Ga₂AlP₂As (space group #156) | WC | direction-averaged hole mass mh (harmonic mean): 0.221 m₀
InGa₂PAs₂ (space group #44), biaxially strained by -1% in the (001) plane | rSCAN | direction-averaged hole mass mh (harmonic mean): 0.131 m₀
NaCuH₂S₂ (space group #49), biaxially strained by +0.5% in the (010) plane | GGA-PBE (remark: doubtful) | direction-averaged hole mass mh (harmonic mean): 1.581 m₀
GeTiO4 (space group Pmn21) | DFT-LDA | direction-averaged hole mass mh (harmonic mean): 1.711 m₀